DFT results

Task: estimate the DFT-HSE06 result for As₂BGa [P6̄m2] (constrained to the GaBP₂ lattice).
Answer: computed bandgap energy 0.83 eV